Simulation summary

Task: estimate the HSEsol result for Ag1 Au1 Cl2 (space group R-3m) (remark: without LO-TO splitting).
Answer: maximum zone-center phonon frequency (no LO-TO splitting) 349 cm⁻¹

Task: estimate the DFT (r2SCAN) result for Rb1 Sb2 Zn2 (space group P-3m1).
Answer: formation enthalpy -0.29 eV/atom

Task: estimate the HSEsol result for Ac1 La2 Nb2 O12 Ta1 (space group Cc).
Answer: formation enthalpy -3.35 eV/atom

Q: What does DFT (r2SCAN) give for the (001) Al6 Ba3 O16 Si2 surface (space group P1) (remark: may be polar)?
A: The E_surf is 1.02 J/m^2.

Task: estimate the hybrid DFT (HSE06) result for ordered Sn0.5Ge0.5Te0.5Se0.5 (space group P2_1/m).
Answer: computed direct gap Eg^dir 0.85 eV

Q: What does DFT (r2SCAN) give for the (111) delta′-LiAl3 surface?
A: The workfunction is 3.99 eV.

Q: What does RPBE give for Ca1 N2 O2 Y3 (space group P4/mmm) (compare: mixture)?
A: The volume V from the Hammer–Hansen–Nørskov functional (RPBE) is 14.69 Å^3/atom and the ΔEf (RPBE) is -2.123 eV/atom.

Task: estimate the DFT (r2SCAN) result for Hf2 O16 Ta2 Zn1 Zr3 (space group P1).
Answer: theoretical density 8.38 g/cc, energy relative to the most stable decomposition products 44 meV per atom and E_coh per atom 7.22 eV/atom